Simulation summary

PET-MAD-S 1.6 (machine-learned potential) run on Pb5Sn3SSe7 (Pm, no. 6), neutral point defect Pb_Se (site 1 of 7), 32-atom cell, from the pure elements finished: defect formation enthalpy ΔHf = 2.3 eV
DFT (PBEsol) run on Mg3AuAg2 (P-3m1, no. 164), neutral point defect V_Mg (next to 7 Ag and 1 Au), 36-atom cell, from the pure elements finished: defect formation enthalpy ΔHf = 1.5 eV
MACE-MPA-0 (machine-learned potential) run on CoNi6Ge4 (P3m1, no. 156), neutral point defect Ge_i, 33-atom cell, from the pure elements finished: defect formation enthalpy ΔHf = 0.0 eV
DFT (PBEsol) run on Ti3In (Pm-3n, no. 223), neutral point defect V_In, 32-atom cell, Ti-rich finished: defect formation enthalpy ΔHf = 2.9 eV
optB86b-vdW run on Ca3Ni4Si4 (I-43m, no. 217), neutral point defect Si_Ni, 33-atom cell, from the pure elements (remark: doubtful: it includes the strain energy of another functional's geometry) finished: defect formation enthalpy ΔHf = 1.1 eV
DFT (PBEsol) run on ZrAu3 (Pmmn, no. 59), neutral point defect Au_i, 32-atom cell, Zr-rich finished: defect formation enthalpy ΔHf = 4.9 eV
r2SCAN meta-GGA run on MgHfRh4Zn2 (P4/mmm, no. 123), neutral point defect V_Zn (site 2 of 2), 32-atom cell, from the pure elements finished: defect formation enthalpy ΔHf = 3.0 eV
DFT (PBEsol) run on CsH4MnO2F4 (C2/c, no. 15), neutral point defect V_H (site 2 of 2), 24-atom cell, from the pure elements finished: defect formation enthalpy ΔHf = 1.4 eV
SCAN+rVV10 run on Hf2TiPd4As4 (P1, no. 1), neutral point defect Pd_Hf (15-fold site), 33-atom cell, from the pure elements (remark: doubtful: it includes the strain energy of another functional's geometry) finished: defect formation enthalpy ΔHf = 2.4 eV
vdW-DF2 run on Ca3Zn8In3 (C2/m, no. 12), neutral point defect V_In (8-fold site), 28-atom cell, from the pure elements (remark: doubtful: it includes the strain energy of another functional's geometry) finished: defect formation enthalpy ΔHf = -0.2 eV
r2SCAN meta-GGA run on Zn6SeTe5 (Pm, no. 6), neutral point defect V_Zn (site 2 of 6), 24-atom cell, from the pure elements finished: defect formation enthalpy ΔHf = 2.7 eV
r2SCAN meta-GGA run on BaScIrO6 (P312), neutral H interstitial, 27-atom cell, from the pure elements finished: defect formation enthalpy ΔHf = -1.8 eV
DFT-LDA run on MgScCu2Ga2 (P-3m1, no. 164), neutral point defect Mg_Cu, 36-atom cell, from the pure elements (remark: doubtful: it includes the strain energy of another functional's geometry) finished: defect formation enthalpy ΔHf = 0.4 eV
r2SCAN meta-GGA run on TiSiC2 (P-4m2, no. 115), neutral point defect V_C (next to 2 Si and 2 Ti), 32-atom cell, from the pure elements finished: defect formation enthalpy ΔHf = 2.0 eV
optB86b-vdW run on Sr2GeO4 (I4/mmm, no. 139), neutral point defect Sr_i, 35-atom cell, from the pure elements (remark: doubtful: it includes the strain energy of another functional's geometry) finished: defect formation enthalpy ΔHf = 5.5 eV
PET-OMat-S (machine-learned potential) run on HfTi3CrC5 (R3m, no. 160), neutral point defect V_C (site 5 of 5), 40-atom cell, from the pure elements finished: defect formation enthalpy ΔHf = -0.5 eV